{"compound": "CoPtCu6 intermetallic", "space_group": "P-6m2, no. 187", "method": "HSE", "magnetic moment per atom [μB/atom]": 0.24}